At the rev-vdW-DF2 level, SiH3SiH adsorbed on Co/Si-terminated CoSi(100) shows a shortest bond from adsorbate Si to surface Co of 2.31 Å, a shortest bond from adsorbate Si to surface Si of 2.70 Å, a shortest bond from adsorbate H to surface Co of 1.53 Å, a longest Si-H bond length within the adsorbate of 1.79 Å and a Si-Si bond length within the adsorbate of 2.44 Å.
At the rev-vdW-DF2 level, SiH₄ on the (0001) surface of cobalt (remark: some starts fell apart, so it may be short-lived) shows a shortest bond from adsorbate Si to surface Co of 2.23 Å, a shortest bond from adsorbate H to surface Co of 1.56 Å and a longest Si-H bond length within the adsorbate of 1.81 Å.
At the rev-vdW-DF2 level, SiClI2 adsorbed on Co/Si-terminated CoSi2(110) (remark: some starts fell apart, so it may be short-lived) shows a shortest bond from adsorbate Si to surface Co of 2.20 Å, a shortest bond from adsorbate Si to surface Si of 2.81 Å, a shortest bond from adsorbate I to surface Si of 3.11 Å, a shortest bond from adsorbate I to surface Co of 2.64 Å, a Cl-Si bond length within the adsorbate of 2.08 Å and a longest Si-I bond length within the adsorbate of 2.72 Å.